Task: estimate the r2SCAN+rVV10 result for the Mo/o-Hf0.5Zr0.5O2/Mo stack in short circuit ((001)-oriented Pca2_1 film, (110)-oriented metal) (8 cation planes thick, ordered alloy, bcc Mo strained to fit the film, abrupt single-domain model, polarization counted from cubic fluorite, at the interface that the polarization points away from) (remark: not checked against measurements).
Answer: surface density of contacts between the film's O and the electrode's Mo 18.9 per nm², shortest distance from a film oxygen atom to an electrode molybdenum atom 2.07 Å, average O(film)–Mo(electrode) contact distance 2.19 Å, surface density of contacts between the film's Hf and the electrode's Mo 12.6 per nm², shortest distance from a film hafnium atom to an electrode molybdenum atom 2.93 Å and average Hf(film)–Mo(electrode) contact distance 3.41 Å

Task: estimate the r2SCAN+rVV10 result for a shorted FeCAP made of (111)-oriented Pca21 HfO2 and (0001)-oriented, molybdenum-terminated MoN electrodes (6 cation planes thick, NiAs-type MoN strained to fit the film, abrupt single-domain model, polarization counted from cubic fluorite, at the interface that the polarization points away from) (remark: not checked against measurements; the electrode is strained by up to 5.9%).
Answer: surface density of contacts between the film's O and the electrode's Mo 15.6 per nm², shortest distance from a film oxygen atom to an electrode molybdenum atom 2.02 Å, average O(film)–Mo(electrode) contact distance 2.23 Å, surface density of contacts between the film's Hf and the electrode's Mo 31.2 per nm², shortest distance from a film hafnium atom to an electrode molybdenum atom 2.99 Å and average Hf(film)–Mo(electrode) contact distance 3.37 Å